Relaxed structures from a DFT study of these cases:
- tris(acetylacetonato)ruthenium adsorbed on a full inhibitor layer of bis(dimethylamino)dimethylsilane (bound by SiMe2(NMe2)2 → SiC6H17N2* + ½ H2; 1.9 per nm²) on bare Ru(0001)
- the reaction Ru(acac)3 → C15H20O6Ru* + H* (by C-H scission; Ru(acac)3 = tris(acetylacetonato)ruthenium) at a full inhibitor layer of bis(dimethylamino)dimethylsilane (bound by SiMe2(NMe2)2 → SiC6H17N2* + ½ H2; 1.9 per nm²) on bare Ru(0001)
- the reaction [C6H17N2Si]* + Ru(acac)3 → acac* + [C6H17N2Si]Ru(acac)2* (Ru(acac)3 = tris(acetylacetonato)ruthenium) at a full inhibitor layer of bis(dimethylamino)dimethylsilane (bound by SiMe2(NMe2)2 → SiC6H17N2* + ½ H2; 1.9 per nm²) on bare Ru(0001)
- the reaction Ru(acac)3 → Ru(acac)2* + acac* (Ru(acac)3 = tris(acetylacetonato)ruthenium) at a full inhibitor layer of bis(dimethylamino)dimethylsilane (bound by SiMe2(NMe2)2 → SiC6H17N2* + ½ H2; 1.9 per nm²) on bare Ru(0001)
- tris(acetylacetonato)ruthenium adsorbed on a full inhibitor layer of bis(dimethylamino)dimethylsilane (bound by SiMe2(NMe2)2 → SiC6H17N2* + ½ H2; 1.9 per nm²), less one molecule per cell, on bare Ru(0001)
- the reaction Ru(acac)3 → C15H20O6Ru* + H* (by C-H scission; Ru(acac)3 = tris(acetylacetonato)ruthenium) at a full inhibitor layer of bis(dimethylamino)dimethylsilane (bound by SiMe2(NMe2)2 → SiC6H17N2* + ½ H2; 1.9 per nm²), less one molecule per cell, on bare Ru(0001)
- the reaction Ru(acac)3 → Ru(acac)2* + acac* (Ru(acac)3 = tris(acetylacetonato)ruthenium) at a full inhibitor layer of bis(dimethylamino)dimethylsilane (bound by SiMe2(NMe2)2 → SiC6H17N2* + ½ H2; 1.9 per nm²), less one molecule per cell, on bare Ru(0001)

They can include metastable forms and reference structures, such as a clean host or a free molecule. Learned potentials proposed many of the starting structures, and made any amorphous part.

A slab (C27H55N4O6Ru101Si2), relaxed in r2SCAN+rVV10 with the first 50 atoms held:
195
Lattice="13.485 0 0 -6.7425 11.6784 0 0 0 30" pbc="T T F"
Ru 0 1.557 6
Ru 2.697 1.557 6
Ru 5.394 1.557 6
Ru 8.091 1.557 6
Ru 10.788 1.557 6
Ru -1.349 3.893 6
Ru 1.348 3.893 6
Ru 4.045 3.893 6
Ru 6.742 3.893 6
Ru 9.439 3.893 6
Ru -2.697 6.229 6
Ru 0 6.229 6
Ru 2.697 6.229 6
Ru 5.394 6.229 6
Ru 8.091 6.229 6
Ru -4.046 8.564 6
Ru -1.349 8.564 6
Ru 1.348 8.564 6
Ru 4.045 8.564 6
Ru 6.742 8.564 6
Ru -5.394 10.9 6
Ru -2.697 10.9 6
Ru 0 10.9 6
Ru 2.697 10.9 6
Ru 5.394 10.9 6
Ru 1.348 0.779 8.126
Ru 4.045 0.779 8.126
Ru 6.742 0.779 8.126
Ru 9.439 0.779 8.126
Ru 12.136 0.779 8.126
Ru 0 3.114 8.126
Ru 2.697 3.114 8.126
Ru 5.394 3.114 8.126
Ru 8.091 3.114 8.126
Ru 10.788 3.114 8.126
Ru -1.349 5.45 8.126
Ru 1.348 5.45 8.126
Ru 4.045 5.45 8.126
Ru 6.742 5.45 8.126
Ru 9.439 5.45 8.126
Ru -2.697 7.786 8.126
Ru 0 7.786 8.126
Ru 2.697 7.786 8.126
Ru 5.394 7.786 8.126
Ru 8.091 7.786 8.126
Ru -4.046 10.121 8.126
Ru -1.349 10.121 8.126
Ru 1.348 10.121 8.126
Ru 4.045 10.121 8.126
Ru 6.742 10.121 8.126
Ru 2.698 1.552 10.233
Ru 5.397 1.56 10.246
Ru 8.091 1.557 10.243
Ru 10.8 1.555 10.244
Ru -1.344 3.881 10.25
Ru 1.348 3.899 10.242
Ru -2.694 6.227 10.244
Ru 6.744 8.568 10.243
Ru -5.397 10.904 10.232
Ru 2.693 10.89 10.247
Ru 5.396 10.903 10.247
Ru -0.005 1.559 10.26
Ru 4.064 3.898 10.265
Ru 6.732 3.902 10.269
Ru 9.442 3.887 10.251
Ru -0.002 6.239 10.267
Ru 2.703 6.226 10.261
Ru 5.396 6.214 10.254
Ru 8.087 6.23 10.256
Ru -4.045 8.573 10.261
Ru -1.347 8.568 10.267
Ru 1.34 8.556 10.272
Ru 4.037 8.559 10.257
Ru -2.689 10.9 10.253
Ru 0.008 10.893 10.253
Ru 1.363 0.789 12.262
Ru 4.03 0.819 12.266
Ru 6.776 0.758 12.268
Ru 9.411 0.76 12.267
Ru 2.706 3.088 12.26
Ru 8.105 3.114 12.265
Ru 10.761 3.133 12.335
Ru -1.351 5.452 12.267
Ru 1.354 5.468 12.274
Ru 9.435 5.454 12.274
Ru -2.728 7.753 12.335
Ru 2.694 7.802 12.304
Ru 5.379 7.817 12.28
Ru 8.066 7.803 12.27
Ru 1.378 10.12 12.306
Ru 4.044 10.079 12.276
Ru 6.717 10.099 12.278
Ru -1.314 10.158 12.326
Ru 12.138 0.749 12.364
Ru 0.033 3.122 12.351
Ru 5.415 3.069 12.39
Ru 4.024 5.442 12.371
Ru 6.773 5.483 12.388
Ru -0.021 7.768 12.396
Ru -4.067 10.151 12.424
H -4.765 10.799 13.963
C -2.824 9.565 14.275
H 7.798 2.853 14.443
O -1.599 10.172 14.41
H 9.809 0.898 14.468
C 10.644 3.323 14.476
C 3.872 5.331 14.53
C -2.826 8.108 14.455
N 11.937 0.71 14.628
N 0.099 3.179 14.605
H 1 5.101 14.614
H 5.492 7.417 14.561
H 3.678 10.919 14.633
N 5.686 2.941 14.676
H 2.161 3.108 14.695
H 10.674 4.379 14.748
H -0.759 5.114 14.698
N 6.762 5.705 14.702
O -0.456 7.614 14.712
H 7.223 7.765 14.722
H 4.784 1.046 14.85
H 7.006 1.299 14.756
H 1.421 1.53 14.789
H 8.833 6.02 14.802
C -3.992 10.346 14.759
H 9.724 2.917 14.901
H 3.026 4.726 14.859
H 3.679 6.333 14.928
H -3.767 7.779 14.892
H 5.948 10.441 14.867
C 10.566 0.272 14.966
C 6.996 2.368 15.012
C 0.129 4.587 15.043
C 1.319 2.562 15.125
C 6.419 7.098 15.055
H 0.391 0.034 15.165
H 3.706 2.409 15.215
Si 12.06 2.421 15.15
Si 5.41 4.642 15.207
C -1.674 7.589 15.231
H 3.856 8.802 15.182
C 4.714 2.032 15.327
H 8.344 4.408 15.3
C 8.065 5.452 15.34
H -3.655 11.246 15.272
C 6.095 11.436 15.307
H -4.649 9.748 15.392
O 1.405 9.225 15.492
H -2.492 5.709 15.892
H 10.382 0.322 16.046
Ru -0.559 9.233 16.004
H 7.222 2.463 16.086
H 0.203 4.664 16.137
H 6.294 7.216 16.143
H 1.377 2.623 16.223
C 3.591 8.904 16.241
C -2.007 6.594 16.312
H 4.948 1.907 16.392
H 8.056 5.777 16.39
C 2.264 9.587 16.359
H 5.875 11.39 16.383
H 3.48 7.892 16.644
H -1.113 6.288 16.849
H 4.383 9.417 16.785
O -2.381 9.51 16.937
C -1.348 2.399 17.036
H -2.714 7.04 17.012
C 5.459 4.589 17.095
O -0.272 10.925 17.087
H 11.247 1.913 17.445
H -1.35 3.425 17.416
C 2.055 10.536 17.375
H -0.475 1.891 17.453
H 4.573 4.075 17.477
H 6.338 4.092 17.512
H 5.431 5.603 17.503
O 0.218 8.247 17.594
C 0.855 11.199 17.625
H 2.907 10.805 17.985
H 7.024 1.496 18.204
H -4.642 9.37 18.199
C -2.508 9.36 18.193
H -3.906 10.929 18.537
C 7.549 0.637 18.629
C -0.337 8.225 18.735
C -3.822 9.857 18.734
H 8.54 0.943 18.959
C -1.587 8.773 19.068
H 6.968 0.309 19.495
H 0.574 6.464 19.517
C 0.462 7.516 19.793
H 1.466 7.945 19.829
H -3.931 9.677 19.801
H -1.889 8.692 20.103
H 0.001 7.578 20.776

A slab (C27H55N4O6Ru101Si2, net moment 0.8 μB), relaxed in r2SCAN+rVV10 with the first 50 atoms held:
195
Lattice="13.485 0 0 -6.7425 11.6784 0 0 0 30" pbc="T T F"
Ru 0 1.557 6
Ru 2.697 1.557 6
Ru 5.394 1.557 6
Ru 8.091 1.557 6
Ru 10.788 1.557 6
Ru -1.349 3.893 6
Ru 1.348 3.893 6
Ru 4.045 3.893 6
Ru 6.742 3.893 6
Ru 9.439 3.893 6
Ru -2.697 6.229 6
Ru 0 6.229 6
Ru 2.697 6.229 6
Ru 5.394 6.229 6
Ru 8.091 6.229 6
Ru -4.046 8.564 6
Ru -1.349 8.564 6
Ru 1.348 8.564 6
Ru 4.045 8.564 6
Ru 6.742 8.564 6
Ru -5.394 10.9 6
Ru -2.697 10.9 6
Ru 0 10.9 6
Ru 2.697 10.9 6
Ru 5.394 10.9 6
Ru 1.348 0.779 8.126
Ru 4.045 0.779 8.126
Ru 6.742 0.779 8.126
Ru 9.439 0.779 8.126
Ru 12.136 0.779 8.126
Ru 0 3.114 8.126
Ru 2.697 3.114 8.126
Ru 5.394 3.114 8.126
Ru 8.091 3.114 8.126
Ru 10.788 3.114 8.126
Ru -1.349 5.45 8.126
Ru 1.348 5.45 8.126
Ru 4.045 5.45 8.126
Ru 6.742 5.45 8.126
Ru 9.439 5.45 8.126
Ru -2.697 7.786 8.126
Ru 0 7.786 8.126
Ru 2.697 7.786 8.126
Ru 5.394 7.786 8.126
Ru 8.091 7.786 8.126
Ru -4.046 10.121 8.126
Ru -1.349 10.121 8.126
Ru 1.348 10.121 8.126
Ru 4.045 10.121 8.126
Ru 6.742 10.121 8.126
Ru 2.708 1.561 10.237
Ru 5.395 1.562 10.249
Ru 8.085 1.565 10.248
Ru 4.059 3.896 10.247
Ru 9.448 3.893 10.25
Ru 5.397 6.211 10.244
Ru 8.094 6.231 10.244
Ru -4.046 8.564 10.245
Ru 1.33 8.565 10.239
Ru 4.033 8.554 10.237
Ru 6.744 8.569 10.23
Ru -5.4 10.905 10.238
Ru 2.685 10.9 10.242
Ru 5.391 10.897 10.24
Ru -0.018 1.553 10.259
Ru 10.794 1.563 10.251
Ru -1.344 3.887 10.269
Ru 1.338 3.89 10.259
Ru 6.74 3.906 10.264
Ru -2.682 6.226 10.267
Ru -0.013 6.24 10.27
Ru 2.693 6.223 10.274
Ru -1.335 8.57 10.273
Ru -2.69 10.9 10.268
Ru 0.003 10.893 10.272
Ru 8.085 7.793 12.245
Ru 4.059 10.063 12.242
Ru 12.085 0.709 12.347
Ru 1.367 0.777 12.266
Ru 4.046 0.798 12.268
Ru 6.752 0.802 12.269
Ru 9.41 0.787 12.28
Ru 2.711 3.131 12.255
Ru 8.109 3.122 12.268
Ru 1.334 5.445 12.306
Ru 9.447 5.453 12.279
Ru -2.729 7.794 12.327
Ru 2.66 7.778 12.288
Ru 5.391 7.82 12.252
Ru -4.071 10.14 12.304
Ru 1.337 10.102 12.341
Ru 6.709 10.095 12.258
Ru 0.027 3.058 12.363
Ru 5.423 3.124 12.363
Ru 10.783 3.142 12.357
Ru -1.341 5.483 12.358
Ru 4.029 5.475 12.352
Ru 6.79 5.509 12.373
Ru -1.315 10.187 12.363
Ru -0.003 7.745 12.475
H -4.937 9.304 14.073
H 0.856 0.534 14.242
H 9.637 1.137 14.272
H -3.622 10.549 14.313
O -2.614 8.061 14.446
O 1.595 9.585 14.371
H 3.186 11.031 14.44
H 2.153 1.744 14.516
C 10.809 3.292 14.514
C 3.961 5.719 14.496
O -1.323 10.711 14.538
N 11.67 0.51 14.607
N 0.207 2.531 14.579
N 5.526 3.222 14.633
H 5.764 7.661 14.644
H 7.6 2.83 14.677
H 3.444 3.151 14.72
H 1.578 4.101 14.748
N 6.894 5.84 14.654
Ru -0.736 7.163 14.668
H 7.52 7.842 14.695
C 10.217 0.341 14.79
C 1.153 1.442 14.815
H 6.585 1.416 14.841
H 4.244 1.565 14.76
H -2.457 4.319 14.812
H 8.987 6.093 14.768
H 3.893 6.777 14.773
C -4.221 9.74 14.822
H 5.179 10.118 14.835
H 3.047 5.273 14.889
H 9.837 3.041 14.954
H 8.45 4.436 15.016
C 6.679 2.463 15.136
C 4.291 2.597 15.125
C 6.684 7.243 15.064
Si 12.056 2.158 15.174
H -0.064 4.494 15.214
Si 5.452 4.932 15.176
C 8.205 5.468 15.223
C 0.696 3.722 15.269
C -3.241 8.766 15.328
C 5.523 11.038 15.321
H 6.606 11.044 15.277
O 0.964 6.498 15.646
C 1.478 9.958 15.574
H -4.802 10.225 15.607
C -0.81 11.009 15.655
H 9.921 0.429 15.846
H 1.188 1.139 15.873
O -1.914 5.87 16.03
H 3.323 8.948 16.009
C 0.5 10.801 16.11
H 6.77 2.518 16.23
H 4.229 2.591 16.222
H 6.659 7.333 16.161
H 3.994 0.021 16.335
H 0.948 3.5 16.315
H 8.232 5.645 16.307
H 5.206 11.028 16.372
O -0.693 8.181 16.504
C 2.471 9.37 16.543
C -2.966 8.751 16.696
C -1.726 11.63 16.701
C 0.943 6.071 16.847
H 3.064 6.405 16.906
H 5.374 0.948 16.967
C 12.191 2.024 17.049
C 5.574 4.872 17.064
H 1.967 8.57 17.087
C -1.491 5.535 17.175
C -1.698 8.492 17.211
H 0.652 11.06 17.154
H -3.69 9.224 17.347
H 2.805 10.11 17.273
H -0.553 1.288 17.373
H 6.522 4.467 17.424
H 11.23 1.734 17.484
H -1.015 2.984 17.487
H 4.771 4.278 17.503
H 5.472 5.879 17.475
C 2.283 5.993 17.537
H 10.304 4.317 17.638
C -0.159 5.615 17.598
H -1.717 11.041 17.615
H 2.527 4.951 17.767
C -2.554 5.06 18.135
H -3.195 5.911 18.381
H 2.251 6.53 18.489
H 0.062 5.285 18.606
C -1.421 8.68 18.677
H -0.582 9.37 18.801
H -2.144 4.641 19.054
H -1.108 7.722 19.099
H -2.287 9.052 19.223

A slab (C27H55N4O6Ru101Si2), relaxed in r2SCAN+rVV10 with the first 50 atoms held:
195
Lattice="13.485 0 0 -6.7425 11.6784 0 0 0 30" pbc="T T F"
Ru 0 1.557 6
Ru 2.697 1.557 6
Ru 5.394 1.557 6
Ru 8.091 1.557 6
Ru 10.788 1.557 6
Ru -1.349 3.893 6
Ru 1.348 3.893 6
Ru 4.045 3.893 6
Ru 6.742 3.893 6
Ru 9.439 3.893 6
Ru -2.697 6.229 6
Ru 0 6.229 6
Ru 2.697 6.229 6
Ru 5.394 6.229 6
Ru 8.091 6.229 6
Ru -4.046 8.564 6
Ru -1.349 8.564 6
Ru 1.348 8.564 6
Ru 4.045 8.564 6
Ru 6.742 8.564 6
Ru -5.394 10.9 6
Ru -2.697 10.9 6
Ru 0 10.9 6
Ru 2.697 10.9 6
Ru 5.394 10.9 6
Ru 1.348 0.779 8.126
Ru 4.045 0.779 8.126
Ru 6.742 0.779 8.126
Ru 9.439 0.779 8.126
Ru 12.136 0.779 8.126
Ru 0 3.114 8.126
Ru 2.697 3.114 8.126
Ru 5.394 3.114 8.126
Ru 8.091 3.114 8.126
Ru 10.788 3.114 8.126
Ru -1.349 5.45 8.126
Ru 1.348 5.45 8.126
Ru 4.045 5.45 8.126
Ru 6.742 5.45 8.126
Ru 9.439 5.45 8.126
Ru -2.697 7.786 8.126
Ru 0 7.786 8.126
Ru 2.697 7.786 8.126
Ru 5.394 7.786 8.126
Ru 8.091 7.786 8.126
Ru -4.046 10.121 8.126
Ru -1.349 10.121 8.126
Ru 1.348 10.121 8.126
Ru 4.045 10.121 8.126
Ru 6.742 10.121 8.126
Ru 5.397 1.551 10.249
Ru 8.085 1.55 10.219
Ru 9.446 3.894 10.247
Ru -2.697 6.215 10.247
Ru 5.401 6.228 10.231
Ru 8.092 6.221 10.242
Ru -4.042 8.57 10.242
Ru 6.741 8.568 10.24
Ru -5.391 10.904 10.248
Ru -2.691 10.89 10.249
Ru 0.008 10.886 10.243
Ru 2.702 10.887 10.247
Ru 5.397 10.899 10.248
Ru -0.001 1.564 10.271
Ru 2.687 1.561 10.258
Ru 10.803 1.565 10.261
Ru -1.336 3.877 10.259
Ru 1.343 3.897 10.263
Ru 4.055 3.894 10.252
Ru 6.731 3.902 10.258
Ru -0.005 6.241 10.267
Ru 2.697 6.243 10.268
Ru -1.35 8.567 10.259
Ru 1.337 8.56 10.296
Ru 4.032 8.564 10.265
Ru 9.444 0.772 12.249
Ru 6.719 0.733 12.259
Ru 1.394 0.758 12.285
Ru 4.033 0.765 12.287
Ru 2.712 3.103 12.293
Ru 5.401 3.078 12.338
Ru 8.092 3.119 12.255
Ru 10.744 3.105 12.33
Ru -1.375 5.45 12.304
Ru 4.026 5.425 12.288
Ru 1.325 5.494 12.276
Ru 9.435 5.466 12.28
Ru 5.398 7.807 12.277
Ru 8.114 7.804 12.269
Ru -4.039 10.117 12.325
Ru 1.347 10.144 12.344
Ru 4.075 10.113 12.276
Ru 6.78 10.089 12.269
Ru 12.162 0.724 12.363
Ru 0.02 3.125 12.401
Ru 6.742 5.49 12.36
Ru -2.817 7.698 12.366
Ru -0.008 7.766 12.376
Ru 2.655 7.808 12.39
Ru -1.357 10.208 12.387
Ru -1.774 8.699 14.208
H 7.742 3.318 14.269
C 3.634 4.95 14.323
O 1.258 10.86 14.335
C 10.371 2.802 14.425
H 3.135 3.965 14.416
H -1.543 4.921 14.485
H 5.06 7.293 14.459
O 2.805 7.94 14.508
H 6.776 7.868 14.513
N 12.224 0.514 14.607
H 7.267 1.598 14.554
H 9.585 2.065 14.639
N 5.683 2.981 14.566
N 6.559 5.766 14.612
H 4.508 10.316 14.623
H 0.862 0.44 14.686
N -0.205 3.262 14.71
H 6.798 10.555 14.745
H 10.166 0.031 14.817
H 5.086 0.98 14.808
C 7.076 2.638 14.831
H 0.163 5.348 14.792
H 2.982 5.7 14.771
H 10.062 3.735 14.91
C 6.06 7.13 14.899
H -3.566 11.408 14.936
C -0.632 4.641 15.041
H 8.475 6.519 15.042
H 1.593 2.193 15.069
H 3.793 2.157 15.067
Si 5.251 4.628 15.105
H 8.383 4.768 15.118
C 4.398 11.313 15.089
C 6.735 11.597 15.092
C 4.849 1.96 15.239
Si 11.913 2.19 15.158
C 7.845 5.679 15.347
C 1.012 2.998 15.514
H 1.623 3.897 15.527
O -0.565 7.617 15.507
O -3.399 8.202 15.51
C 1.387 10.595 15.58
C 2.649 8.365 15.691
O -1.538 10.102 15.845
H 7.347 2.756 15.891
H 5.968 7.293 15.979
H -4.403 10.313 16.005
C -3.694 11.144 15.991
H -0.864 4.747 16.108
C 1.949 9.472 16.175
H 4.447 11.176 16.177
H 6.783 11.599 16.19
H 6.751 0.37 16.325
H 5.05 1.926 16.317
H 8.455 0.857 16.39
H 7.676 5.734 16.429
C 7.76 0.022 16.53
H 2.62 0.303 16.547
H 3.601 6.594 16.499
H 0.768 2.75 16.553
C -2.388 10.691 16.593
C -0.869 7.233 16.682
C -3.285 7.796 16.708
C 3.402 7.623 16.781
H 1.065 6.33 16.856
H 4.358 8.128 16.949
C 11.809 2.132 17.039
C 5.279 4.567 16.989
H 8.086 8.08 16.966
H 10.86 1.665 17.317
C -2.13 7.274 17.285
H 1.91 9.514 17.254
H 6.114 3.973 17.373
H 4.358 4.11 17.36
H 5.352 5.557 17.441
H -0.88 1.578 17.542
H -1.692 3.143 17.458
C 0.268 6.694 17.501
C -4.507 7.962 17.579
H 1.061 11.361 17.559
H 2.864 7.648 17.726
C -2.2 10.935 17.956
H 0.639 7.526 18.106
H -0.062 5.904 18.177
H -4.37 8.873 18.17
H -2.185 6.962 18.32
H 8.852 7.131 18.273
H -2.973 11.524 18.439
O -0.26 9.653 18.464
C -1.202 10.376 18.814
C -1.367 10.657 20.302
H -2.045 11.482 20.515
H -0.389 10.86 20.74
H -1.754 9.756 20.786

A slab (C12H34N4Ru100Si2), relaxed in r2SCAN+rVV10 with the first 50 atoms held:
152
Lattice="13.485 0 0 -6.7425 11.6784 0 0 0 25" pbc="T T F"
Ru 0 1.557 6
Ru 2.697 1.557 6
Ru 5.394 1.557 6
Ru 8.091 1.557 6
Ru 10.788 1.557 6
Ru -1.349 3.893 6
Ru 1.348 3.893 6
Ru 4.045 3.893 6
Ru 6.742 3.893 6
Ru 9.439 3.893 6
Ru -2.697 6.229 6
Ru 0 6.229 6
Ru 2.697 6.229 6
Ru 5.394 6.229 6
Ru 8.091 6.229 6
Ru -4.046 8.564 6
Ru -1.349 8.564 6
Ru 1.348 8.564 6
Ru 4.045 8.564 6
Ru 6.742 8.564 6
Ru -5.394 10.9 6
Ru -2.697 10.9 6
Ru 0 10.9 6
Ru 2.697 10.9 6
Ru 5.394 10.9 6
Ru 1.348 0.779 8.126
Ru 4.045 0.779 8.126
Ru 6.742 0.779 8.126
Ru 9.439 0.779 8.126
Ru 12.136 0.779 8.126
Ru 0 3.114 8.126
Ru 2.697 3.114 8.126
Ru 5.394 3.114 8.126
Ru 8.091 3.114 8.126
Ru 10.788 3.114 8.126
Ru -1.349 5.45 8.126
Ru 1.348 5.45 8.126
Ru 4.045 5.45 8.126
Ru 6.742 5.45 8.126
Ru 9.439 5.45 8.126
Ru -2.697 7.786 8.126
Ru 0 7.786 8.126
Ru 2.697 7.786 8.126
Ru 5.394 7.786 8.126
Ru 8.091 7.786 8.126
Ru -4.046 10.121 8.126
Ru -1.349 10.121 8.126
Ru 1.348 10.121 8.126
Ru 4.045 10.121 8.126
Ru 6.742 10.121 8.126
Ru 2.69 1.557 10.249
Ru 8.087 1.556 10.238
Ru -4.043 8.566 10.25
Ru -1.348 8.569 10.24
Ru 1.346 8.564 10.249
Ru 6.746 8.569 10.247
Ru -5.395 10.904 10.241
Ru 2.695 10.899 10.245
Ru 5.393 10.904 10.247
Ru -0.01 1.561 10.273
Ru 5.394 1.56 10.251
Ru 10.801 1.56 10.252
Ru -1.342 3.884 10.255
Ru 1.344 3.887 10.257
Ru 4.056 3.89 10.259
Ru 6.731 3.901 10.275
Ru 9.446 3.892 10.251
Ru -2.697 6.229 10.256
Ru -0.004 6.231 10.254
Ru 2.702 6.224 10.255
Ru 5.399 6.22 10.25
Ru 8.088 6.228 10.258
Ru 4.042 8.567 10.255
Ru -2.695 10.902 10.252
Ru -0.004 10.898 10.251
Ru 6.756 0.735 12.286
Ru 1.388 0.764 12.288
Ru 4.032 0.75 12.294
Ru 9.401 0.756 12.266
Ru 2.685 3.089 12.276
Ru 8.102 3.114 12.27
Ru 10.743 3.118 12.343
Ru -1.361 5.487 12.292
Ru 1.34 5.483 12.278
Ru 4.013 5.459 12.338
Ru 9.448 5.478 12.288
Ru -2.691 7.792 12.304
Ru -0.001 7.792 12.299
Ru 2.662 7.804 12.296
Ru 5.384 7.822 12.277
Ru 8.136 7.823 12.283
Ru -4.047 10.128 12.303
Ru -1.35 10.118 12.304
Ru 1.343 10.119 12.305
Ru 4.026 10.088 12.285
Ru 6.76 10.102 12.283
Ru 12.127 0.732 12.38
Ru 0.016 3.127 12.407
Ru 5.398 3.083 12.379
Ru 6.767 5.49 12.384
C 10.431 3.059 14.472
C 3.796 5.481 14.479
H 5.483 7.519 14.502
N 12.052 0.574 14.645
H 7.614 2.809 14.616
N 5.511 3.026 14.647
H -1.291 5.07 14.614
N -0.145 3.265 14.719
N 6.706 5.761 14.663
H 7.235 7.807 14.692
H 4.099 10.516 14.696
H 0.657 0.188 14.808
H 9.926 0.348 14.768
H 4.477 1.198 14.828
H 6.713 1.309 14.827
H 9.548 2.49 14.776
H 2.915 4.917 14.79
H 0.456 5.29 14.816
H 6.367 10.446 14.823
H 3.453 2.632 14.865
H 10.319 4.07 14.875
H 8.764 6.114 14.91
H 3.643 6.498 14.857
C 6.399 7.169 15.003
H 1.442 1.906 15.061
C 6.745 2.37 15.107
C -0.397 4.672 15.113
C 4.098 11.535 15.111
C 4.4 2.226 15.203
Si 11.91 2.286 15.179
H 8.282 4.442 15.205
Si 5.31 4.745 15.168
C 6.451 11.483 15.18
H 1.837 3.609 15.259
C 7.986 5.473 15.344
C 1.074 2.856 15.437
H 6.254 7.296 16.086
H 6.865 2.442 16.198
H -0.534 4.768 16.2
H 4.085 11.458 16.207
H 4.434 2.202 16.302
H 6.449 11.473 16.279
H 7.912 5.687 16.418
H 0.907 2.796 16.521
C 11.864 2.229 17.066
C 5.343 4.715 17.053
H 10.893 1.844 17.386
H 4.43 4.253 17.434
H 5.359 5.735 17.443
H -0.853 1.611 17.535
H -1.534 3.235 17.483
H 6.192 4.184 17.491
